Q: What does r²SCAN give for substitutional P in diamond (carbon)?
A: The nearest-neighbour distance dNN of P (neighbour: C), charge +1 is 1.68 Å and the distance of the P atom from the lattice site, charge +1 is 0.00 Å.